Simulation summary

We ran HISS on the (10-10) Mg₂RhSi surface [P6₃/mmc] (10.8 Å thick film) (remark: doubtful) and found that its N(E) within ~0.2 eV of E_F is 0.309 states/eV per atom.
We ran LDA on a neutral Mg vacancy in MgPtPdAg [Pmmm] (32-atom cell) and found that its N(E) within ~0.4 eV of E_F is 0.513 states/eV per atom.
We ran HSE06 on the (11-20) surface of PbGeTeO6 [P312] (5.1 Å film) and found that its computed band gap is 4.58 eV.
We ran PBEsol on a (101) surface slab of Ba₄CaZn (thickness: approx. 8 Å, indexing: ordered cell, substitution: La for outermost Ba) and found that its avg. NN distance r_NN is 3.442 Å, its vertical distance between the top and bottom atoms is 7.460 Å and its d_NN between a substituted site and the rest of the film is 3.561 Å.
We ran rMS-RPBEl on Nb8In [I4/mmm] and found that its computed band gap is 0.00 eV.
We ran PBEsol on the (001) In₃Se₂S₂ surface [C2/m] (19.9 Å thick film) and found that its vacuum work function is 4.63 eV.
We ran rev-vdW-DF2 on LaPtAlSi₂ [I4mm] and found that its computed band gap is 0.00 eV.
We ran r2SCAN+rVV10 on Sc substituting for W (site 1 of 3) in W3MoS5Te3 [P3m1] (1 in 9) and found that its substitution energy is -0.99 eV.